First-principles data

With r2SCAN meta-GGA, we obtain for an O atom (neighbours Ga at 1.82 Å (which has 4 O), Zn at 1.92 Å (3 O), Zn at 2.11 Å (6 O), Zn at 2.14 Å (5 O); 5.15 Å from the defect) at an O vacancy holding one H (charge 0; as H on metal; the missing O was bonded to 3 In and 1 Ga; nearest metals Ga at 1.7 Å, In at 2.0 Å, In at 2.3 Å, In at 2.5 Å and Ga at 3.4 Å) in amorphous form of InGaZnO4 (remark: a learned potential made the glass; this form is never the stable one in HSE06) a N_s↑ − N_s↓ in the atom's PAW sphere of 0.005 electrons and a p-orbital spin population in the atom's PAW sphere of 0.057 electrons.